Simulation summary

HSE06//r2SCAN+rVV10 run on reconstructed clean β-Ga₂O₃(010) surface after adsorption of 2.9 HCl molecules per nm², cell area 1.37 nm² finished: shift of the vacuum level from the unmodified surface (against the potential deep in the slab) = 0.00 eV
r2SCAN+rVV10 run on F-substituted β-Si₃N₄(0001) (6.0 F/nm² and 6.0 NH/nm² before substitution, 0.7 N/nm² removed, 3 F added per N removed), cell area 1.50 nm² (remark: a rebuilt layer, which a real surface needn't reach) finished: shift of the vacuum level from the unmodified surface (against the potential deep in the slab) = 0.22 eV
RPBE//r2SCAN+rVV10 run on La₂O₃ (0001) facet (hexagonal phase, hydroxylated with OH, rearranged) with Br in place of OH at an areal density of 0.8 nm⁻², cell area 1.20 nm² finished: shift of the vacuum level from the unmodified surface (against the potential deep in the slab) = 0.39 eV
RPBE//r2SCAN+rVV10 run on HCl-modified α-Al₂O₃(0001) (2.9 molecules/nm² adsorbed on the bare surface), cell area 1.37 nm² finished: shift of the vacuum level from the unmodified surface (against the potential deep in the slab) = 2.02 eV
r2SCAN+rVV10 run on initially bare Si0.5Ge0.5(100), with buckled dimers (p(2×2)), after adsorbing 16.3 F per nm², cell area 1.23 nm² (remark: a rebuilt layer, which a real surface needn't reach; one random arrangement of the alloy; this method missed its lab check on level shifts) finished: shift of the vacuum level from the unmodified surface (against the potential deep in the slab) = 1.14 eV
rev-vdW-DF2//r2SCAN+rVV10 run on initially bare monoclinic HfO2(-111), after replacing 10.7 O per nm² by S, 1.31 nm² cell (remark: a rebuilt layer, which a real surface needn't reach) finished: shift of the vacuum level from the unmodified surface (against the potential deep in the slab) = 1.04 eV
r2SCAN+rVV10 run on initially clean Si(100)-p(2×2) with buckled dimers after adsorption of 3.4 HCl molecules per nm², cell area 1.18 nm² (remark: this method missed its lab check on level shifts) finished: shift of the vacuum level from the unmodified surface (against the potential deep in the slab) = 0.28 eV
r2SCAN+rVV10 run on HF-adsorbed rutile TiO₂(110) (surface density 7.8 HF nm⁻², no preadsorbed species), cell area 1.15 nm² (remark: a rebuilt layer, which a real surface needn't reach; sensitive to the slab's thickness) finished: shift of the vacuum level from the unmodified surface (against the potential deep in the slab) = -0.02 eV
RPBE//r2SCAN+rVV10 run on rearranged OH-bearing amorphous InGaZnO₄ slab with 5.2 Cl atoms per nm² in place of OH, cell area 1.16 nm² (remark: a rebuilt layer, which a real surface needn't reach; one patch of a glass that a learned potential made) finished: shift of the vacuum level from the unmodified surface (against the potential deep in the slab) = 1.04 eV
rev-vdW-DF2//r2SCAN+rVV10 run on SiO₂(101) (α-cristobalite, 4.9 single silanols per nm² as prepared) after adsorption of HCl to a coverage of 2.5 per nm², cell area 1.63 nm² finished: shift of the vacuum level from the unmodified surface (against the potential deep in the slab) = 0.74 eV
HSE06//r2SCAN+rVV10 run on hydroxylated bixbyite In2O3(111), with 3.4 bridging OH per nm², after replacing 1.1 OH per nm² by Br, 1.78 nm² cell finished: shift of the vacuum level from the unmodified surface (against the potential deep in the slab) = 0.74 eV
HSE06//r2SCAN+rVV10 run on HBr-covered InP(110) (8.2 HBr/nm², initially bare), cell area 1.47 nm² (remark: a rebuilt layer, which a real surface needn't reach; r2SCAN+rVV10 missed its lab check on level shifts) finished: shift of the vacuum level from the unmodified surface (against the potential deep in the slab) = 0.35 eV
r2SCAN+rVV10 run on hydroxylated (0001) surface of wurtzite ZnO, bearing 5.6 bridging OH per nm², after uptake of 3.7 HF per nm², cell area 1.08 nm² (remark: a rebuilt layer, which a real surface needn't reach; the polar slab has an unscreened field) finished: shift of the vacuum level from the unmodified surface (against the potential deep in the slab) = 2.36 eV
RPBE//r2SCAN+rVV10 run on monolayer MoS2, after replacing 5.7 S per nm² by F, 1.40 nm² cell (remark: a rebuilt layer, which a real surface needn't reach) finished: shift of the vacuum level from the unmodified surface (against the potential deep in the slab) = -0.19 eV
RPBE//r2SCAN+rVV10 run on 4H-SiC(0001), with one H on each top Si atom, after adsorbing 2.0 O per nm², cell area 0.98 nm² (remark: a rebuilt layer, which a real surface needn't reach; on the hexagonally stacked one of this polytype's two terraces; r2SCAN+rVV10 missed its lab check on level shifts) finished: shift of the vacuum level from the unmodified surface (against the potential deep in the slab) = -0.28 eV
rev-vdW-DF2//r2SCAN+rVV10 run on AlN(101̄0) slab, initially bare, with H surface coverage of 8.6 atoms per square nanometre, cell area 0.93 nm² finished: shift of the vacuum level from the unmodified surface (against the potential deep in the slab) = 0.70 eV
r2SCAN+rVV10 run on HCl-covered GaN(101̄0) (9.1 HCl/nm², initially bare), cell area 0.99 nm² (remark: a rebuilt layer, which a real surface needn't reach) finished: shift of the vacuum level from the unmodified surface (against the potential deep in the slab) = 2.41 eV
r2SCAN+rVV10 run on hydroxyl-terminated bixbyite Y₂O₃(111) (3.1 bridging OH nm⁻²) with an additional 1.0 HF nm⁻² adsorbed, cell area 1.94 nm² finished: shift of the vacuum level from the unmodified surface (against the potential deep in the slab) = -0.07 eV
RPBE//r2SCAN+rVV10 run on fluorinated (111) surface of MgO bearing 13.1 bridging F per nm², following replacement of 4.4 O per nm² by 2 F apiece, cell area 0.92 nm² (remark: a rebuilt layer, which a real surface needn't reach) finished: shift of the vacuum level from the unmodified surface (against the potential deep in the slab) = 0.24 eV
RPBE//r2SCAN+rVV10 run on restructured pre-fluorinated m-ZrO₂(1̄11) carrying F, after O-to-F exchange of 3.0 O nm⁻² at 2 F per O removed, cell area 1.33 nm² (remark: a rebuilt layer, which a real surface needn't reach) finished: shift of the vacuum level from the unmodified surface (against the potential deep in the slab) = -0.22 eV